compound & case & functional & remark & ΔE_mix vs. isostructural 2D GeCrTe3 and 2D GeWTe3 [meV atom⁻¹] \\
\hline
Ge2CrWTe6 & sheet & revPBE & doubtful: it includes the strain energy of another functional's geometry & -12.66 \\